Computed values

NH<sub>2</sub>/NH-terminated β-Si<sub>3</sub>N<sub>4</sub>(0001) with 6.0 NH<sub>2</sub> nm⁻² and 6.0 NH nm⁻², Ta atom (in Cl3H2NTa; bonded to N and 3 Cl, and to N of the surface) of the adsorbed product of the step N-TaCl4* + NH3 → N-TaCl3(NH2)* + HCl (earlier: TaCl5 binds at N-H and loses Cl as HCl), at a coverage of 0.67/nm²
functional: r2SCAN+rVV10
remark: the product may have lower forms
bond length Ta-N: 2.01 Å
shortest bond length Ta-Cl: 2.37 Å
longest bond length Ta-Cl: 2.38 Å
bond length Ta-N (to the surface): 1.82 Å
height above the adsorbate-free surface's top heavy atom: 1.8 Å